- tetragonal TaMo8 (I4/mmm), +1.5% equibiaxial strain in (100), other strain components zero: DFT-r2SCAN electronic density of states near the Fermi level (within about 0.2 eV) 0.526 states/eV per atom, strain energy 12.97 meV/atom, mean biaxial stress (tension positive) 8.826 GPa